Na2BaCaTa4O12 in Immm
functional: DFT (PBEsol)
ρ_calc: 7.65 g/cm³
DOS at the Fermi level: 0.18 per eV per atom

Sr₃LaFe₂Mo₂O₁₂ in P4̄
functional: DFT (r2SCAN)
ρ_calc: 6.05 g/cm³
formation energy with respect to competing phases: 21 meV/atom
energy of cohesion: 5.85 eV per atom
DOS at the Fermi level: 0.15 per eV per atom

RaHf in P4/nmm
functional: r2SCAN+D4
ρ_calc: 9.08 g/cm³
formation energy with respect to competing phases: 623 meV/atom

RbTe₂O₆ in R3̄m
functional: DFT (r2SCAN)
ρ_calc: 5.21 g/cm³
formation energy with respect to competing phases: -17 meV/atom
energy of cohesion: 3.75 eV per atom